Simulation summary

amorphous In2O3, O atom (bonded to 3 In; 3.09 Å from the defect) at an O vacancy (charge 0; the missing O was bonded to 4 In; nearest metals In at 2.0 Å, In at 2.2 Å, In at 2.5 Å, In at 2.5 Å and In at 3.4 Å) | r²SCAN (remark: such values missed their lab check; a learned potential made the glass; it may ionize in a larger cell) | quadrupole coupling C_Q of ¹⁷O 5.58 MHz | field-gradient asymmetry η 0.48
Ge–Si bond oxidation by peracetic acid in water (Ge(OH)3–SiH3 cluster model of SiGe), multistep oxidation in 1 M etchant with 3 extra explicit solvent waters | r2SCAN-D4/SMD//B3LYP-D4 (remark: this method missed its lab check; ωB97M-V's barriers for Ge and SiGe are far above those from measured etch rates) | Gibbs energy barrier at 25 °C (largest rise from the reactants or any minimum reached first) 49.4 kJ/mol | log10 of the Eyring rate per bond in s⁻¹ (25 °C, 1 mol/L of etchant) 4.1